DFT results

Crystal, Symmetry, Case, Functional, Remark, Result
the reaction Me-amd* → CH3NC(CH3)NCH2* + H* on Ru(10-11), -, "Me-amd: N,N'-dimethylacetamidinate", harmonic transition-state theory on optB88-vdW//rev-vdW-DF2, the same calculation in rev-vdW-DF2 missed its lab check on barriers, "log10(k_f/s⁻¹) at 200 °C 6.0; log10(k_f/s⁻¹) at 300 °C 7.2; log10(k_f/s⁻¹) at 400 °C 8.1; log10 of the reverse rate coefficient in s⁻¹ per surface site at 300 °C, for unit coverages of the reacting species 2.8"
isolated neutral La atom, -, lowest spin-unrestricted state found, scalar-relativistic r2SCAN, r2SCAN's free La atom has a configuration that isn't the lowest in CCSD(T), net number of unpaired spins 3; highest occupied orbital energy -2.94 eV
nickel at the coincidence-lattice interface of rhodium (111) with the (0001) face of β-phase Si3N4, -, "one solute atom per 1.56 nm², matched at 25:3 surface cells, rotated by 30°, Si3N4 strained by 2% and 2%", DFT-r2SCAN, "this method missed its lab check; an idealized interface, with no sites tried inside the Si3N4; the host has moments that may be an artifact; includes a transfer of charge that parted faces wouldn't have", "Rice-Wang ΔW_sep per solute, solute retained on the cleaved Si3N4 surface (< 0 embrittling) 0.79 eV; segregation-induced change in W_sep per unit area (solute staying on the Si3N4 fracture surface) 0.08 J m-2"
Cu2O, Pn-3m, "Zn on Cu's site, charge +1, atom: Cu with 2 O at 1.83 Å, 2.9 Å from the defect", PBEsol ΔSCF on r2SCAN geometries, "such values missed their lab check, which had only other elements", Cu 2p BE shift vs. pristine crystal 0.71 eV
I⁺ + P + 2e⁻ channel in the electron ionization of gas-phase PI, -, -, PBE0-D3(BJ)//ωB97X-D3(BJ), not checked against measurements, thermochemical reaction threshold ΔE(0 K) 12.70 eV
clean Cu(111) surface, -, "reaction [C4H9S]* + MoCl5 → Cl* + [C4H9S]MoCl4 at a full inhibitor layer of butanethiol (bound by BuSH → C4H9S* + ½ H2; 6.1 per nm²), 1.48 nm² cell", r2SCAN+rVV10, "not checked against measurements; a higher saddle may lie on the way; an inhibitor lifts off the surface, over an unknown barrier; from a constrained structure, not a true saddle; includes a rearrangement of the surface; the top may be a constrained point on the way into the layer", E_TS − E(separated reactants) 0.88 eV
"model SiOCH: methylated a-SiO2, 2.8 Si-CH3 nm⁻², 1.4 OH nm⁻²", -, "reaction O-H* + Ru(EtCp)2 → O-Ru(EtCp)* + EtCpH (Ru(EtCp)2 = bis(ethylcyclopentadienyl)ruthenium) at a full inhibitor layer of butyltrihydroxysilane (bound by Si(nBu)(OH)3 → SiC4H11O3* + H*; 2.8 per nm²), 1.45 nm² cell, gas at 10 Pa", transition-state theory on rev-vdW-DF2//r2SCAN+rVV10, not checked against measurements; a higher saddle may lie on the way; a lower path may exist; one patch of a glass that a learned potential made; the slab may have a lower form; with estimated vibrations, "log10(net TOF / s⁻¹) at 150 °C, without competing reactions -43.1; log10(net TOF / s⁻¹) at 250 °C, without competing reactions -35.1; log10(net TOF / s⁻¹) at 350 °C, without competing reactions -29.6"
short-circuited Ru(0001)/Hf0.5Zr0.5O2(111)/Ru(0001) capacitor with a polar Pca2_1 film, -, "6 cation planes thick, ordered alloy, hcp Ru strained to fit the film, abrupt single-domain model, polarization counted from cubic fluorite, polarized from bottom to top, with one O vacancy just above cation plane 4 from the bottom (by its place in the cubic fluorite), on a site that is threefold in the bulk, one per 45 Å², neutral cell", RPBE on r2SCAN+rVV10 geometries, not checked against measurements; an energy is sensitive to spin, uncorrected vacancy formation energy referenced to O2 at 0 K 5.60 eV